Simulation summary

Task: estimate the band alignment in G0W0 (on r2SCAN's bands) result for the (001) surface of Y3BiS6 (C2/m).
Answer: ionisation energy by G0W0 at the most stable face 8.10 eV and electron affinity by G0W0 5.19 eV

Task: estimate the DFT (r2SCAN) result for tetragonal TiAu (P4/mmm, tetragonal).
Answer: magnetic moment 0.00 μB per atom

Q: What does DFT (r2SCAN) give for the (111) surface plane of cubic Cs2NaYH6 (Fm-3m, cubic)?
A: The ionization energy is 4.06 eV.

Q: What does DFT (r2SCAN) give for tetragonal VBO4 (I-4, tetragonal)?
A: The formation energy is -2.49 eV per atom.

Task: estimate the the study of doping limits (r2SCAN, against HSE06's band edges) result for CdIn2GeN4 (I-42m).
Answer: p-type doping limit above the valence-band top 2.04 eV and n-type doping limit below the conduction-band bottom -1.82 eV

Task: estimate the DFT (r2SCAN) result for the (0001) surface plane of hexagonal Sc2Mg3Pb3 (P63/mcm, hexagonal).
Answer: work function 3.31 eV

Task: estimate the DFT (r2SCAN) result for trigonal Ru2Rh3 (P-3m1, trigonal).
Answer: shear modulus 174 GPa and Young's modulus 437 GPa

Q: What does DFT-PBEsol give for the (111) surface of Ni3PtN (Pm-3m) (no spin)?
A: The work function is 5.51 eV.

Task: estimate the DD-r2SCANH result for pyrochlore Er2Sn2O7 (remark: 4f levels left out).
Answer: excess of the least direct gap over the band gap by DD-r2SCANH 0.00 eV

Q: What does DFT (r2SCAN) give for tetragonal BaWS4 (I41/a, tetragonal)?
A: The magnetic moment is 0.00 μB per atom.

Task: estimate the hybrid DFT (HSE06) result for Y2Si2O7 (C2/m).
Answer: theoretical band gap 5.64 eV

Task: estimate the the study of doping limits (r2SCAN+rVV10, against HSE06's band edges) result for tetragonal CuHg2AlSe4 (I-4, tetragonal).
Answer: n-type doping limit below the conduction-band bottom -0.02 eV and p-type doping limit above the valence-band top 0.17 eV

Q: What does optB86b-vdW give for triclinic Sr3ZnIn8I32 (P1, triclinic)?
A: The volume is 44.1 Å³ per atom.

Task: estimate the DFT (r2SCAN) result for the (210) surface plane of orthorhombic CaYO(BO3) (Pnma, orthorhombic).
Answer: ionization energy 5.68 eV

Q: What does DFT (r2SCAN) give for the (100) surface of CaTcSiO5 (C2/c) (on: cation)?
A: The adsorption energy of NH3 on a metal or metalloid ion is -1.64 eV.

Q: What does DFT (r2SCAN) give for trigonal Na8Ta9N18 (P-31m, trigonal)?
A: The density is 7.98 g/cm³, the energy above competing phases is 57 meV/atom, the cohesive energy is 5.82 eV/atom and the states at Fermi level is 0.29 per eV per atom.

Q: What does DFT (r2SCAN) give for the (100) surface plane of tetragonal NiPb (P4/nmm, tetragonal) (nonmagnetic calculation)?
A: The work function is 3.99 eV.

Q: What does DFT (r2SCAN) give for Fe3Rh (P4/nmm)?
A: The shear modulus is 69 GPa and the Young's modulus is 184 GPa.

Task: estimate the DFT (r2SCAN) result for trigonal SrCu2GeSe2S2 (P3121, trigonal).
Answer: formation energy -0.87 eV per atom

Q: What does DFT (r2SCAN) give for the (021) surface plane of orthorhombic Os2GeSi2 (Pbcn, orthorhombic)?
A: The ionization energy is 4.70 eV.

Q: What does DFT (r2SCAN) give for orthorhombic KCuThS3 (Cmcm, orthorhombic)?
A: The shear modulus is 17 GPa and the Young's modulus is 45 GPa.

Q: What does hybrid DFT (HSE06) give for tetragonal MnAl2Te4 (I-42m, tetragonal)?
A: The volume is 32.0 Å³ per atom.

Task: estimate the hybrid DFT (HSE06) result for WS4 (C2/c).
Answer: theoretical band gap 1.88 eV

Task: estimate the DFT (r2SCAN) result for monoclinic Lu2GeO5 (C2/c, monoclinic).
Answer: magnetic moment 0.00 μB per atom